Computed values

We ran r2SCAN+rVV10+SOC on Ta4Rh5In [No. 123] and found that its N(E) within ~0.2 eV of EF is 0.695 states/eV per atom.
When a film with its surfaces parallel to the (110) planes of CrMnIrSi (about 8 Å thick, with Nb for the outermost Cr) is calculated with DFT-PBEsol (remark: doubtful), the N(E) within ~0.2 eV of EF is 0.765 states/eV per atom, the electron spin polarization in an energy window around EF is 7.91 % and the maximum local spin moment is 2.801 μ_B.
When Co3Pd [No. 139] is calculated with r2SCAN+rVV10, the N(E) within ~0.2 eV of EF is 0.681 states/eV per atom, the average band velocity magnitude at EF is 4.227 10⁵ m/s, the electron spin polarization in an energy window around EF is -62.76 % and the maximum local spin moment is 2.077 μ_B.
When a film with its surfaces parallel to the (101) planes of TaRu5Si4 (about 9 Å thick (on the ordered crystal's own axes), with Co for the outermost Ru) is calculated with DFT-HSE06, the N(E) within ~0.2 eV of EF is 0.200 states/eV per atom, the electron spin polarization in an energy window around EF is 10.58 % and the maximum local spin moment is 1.547 μ_B.
When the (11-20) surface of Y2TeS [R3m] (9.9 Å film) is calculated with MS-PBEl, the N(E) within ~0.2 eV of EF is 0.651 states/eV per atom.
We ran DFT-r2SCAN on the (100) surface of Zr2WSi2 [No. 127] (10.0 Å film) and found that its N(E) within ~0.2 eV of EF is 0.761 states/eV per atom.
We ran r2SCAN+SOC on the (001) surface of Ti8Nb [No. 139] (8.0 Å film) and found that its N(E) within ~0.2 eV of EF is 1.833 states/eV per atom.
We ran DFT-HSE06 on a film with its surfaces parallel to the (100) planes of BaCaZn (about 14 Å thick (on the ordered crystal's own axes)) and found that its N(E) within ~0.2 eV of EF is 0.804 states/eV per atom.
When the (11-20) surface of Ti2PdN [No. 166] (5.9 Å film) is calculated with r2SCAN+D3(BJ), the N(E) within ~0.2 eV of EF is 0.755 states/eV per atom.
When the (11-20) surface of La4N2O [R-3m] (5.4 Å film) is calculated with DFT-r2SCAN, the N(E) within ~0.2 eV of EF is 0.736 states/eV per atom.
When the (10-10) surface of Sc2SiTe [No. 166] (6.8 Å film) is calculated with DFT-HSE06, the N(E) within ~0.2 eV of EF is 0.501 states/eV per atom.
When the (100) surface of Ti5Zn2Al [No. 139] (9.9 Å film) is calculated with r2SCAN+D3(BJ), the N(E) within ~0.2 eV of EF is 1.112 states/eV per atom.
We ran DFT-PBEsol on the (110) surface of CrMnAl2 [No. 99] (8.2 Å film) and found that its N(E) within ~0.2 eV of EF is 0.540 states/eV per atom.
When a film with its surfaces parallel to the (010) planes of Y3Si (about 14 Å thick) is calculated with DFT-PBEsol, the N(E) within ~0.2 eV of EF is 1.235 states/eV per atom.
When the (110) surface of Heusler ScPd2Al (8.9 Å film) is calculated with r2SCAN+SOC (remark: doubtful), the N(E) within ~0.2 eV of EF is 0.527 states/eV per atom.
We ran DFT-PBEsol on FePtPdNi [No. 160] and found that its N(E) within ~0.2 eV of EF is 1.100 states/eV per atom, its average band velocity magnitude at EF is 3.086 10⁵ m/s, its electron spin polarization in an energy window around EF is -62.39 %, its G_VRH is 94.15 GPa, its Young's modulus (Voigt–Reuss–Hill average) is 247.4 GPa and its C11 is 371.9 GPa.
We ran GAM on Sc3VRu4 [No. 123] and found that its N(E) within ~0.2 eV of EF is 0.579 states/eV per atom.
We ran DFT-PBEsol on the (10-10) surface of Hf2IrAl3 [P63/mmc] (13.5 Å film) and found that its N(E) within ~0.2 eV of EF is 0.869 states/eV per atom.
When the (100) surface of LaRhPdP2 [No. 129] (6.3 Å film) is calculated with rVV10, the N(E) within ~0.2 eV of EF is 0.642 states/eV per atom.
We ran GAM on the (100) surface of Co2PtPd [No. 129] (8.0 Å film) and found that its N(E) within ~0.2 eV of EF is 1.181 states/eV per atom, its electron spin polarization in an energy window around EF is -73.05 % and its maximum local spin moment is 2.117 μ_B.
When the (010) surface of Sc3Cu [No. 71] (4.8 Å film) is calculated with DFT (LDA), the N(E) within ~0.2 eV of EF is 2.064 states/eV per atom.
We ran DFT-HSE06 on the (110) surface of MgTaPt2 [P4/mmm] (10.1 Å film) (remark: doubtful) and found that its N(E) within ~0.2 eV of EF is 0.429 states/eV per atom.
We ran DFT-PBEsol on the (001) surface of Y3Zn2Si4 [C2/m] (15.7 Å film) and found that its N(E) within ~0.2 eV of EF is 0.361 states/eV per atom.
We ran N12 on the (001) surface of PdGa [P213] (14.6 Å film) and found that its N(E) within ~0.2 eV of EF is 0.280 states/eV per atom.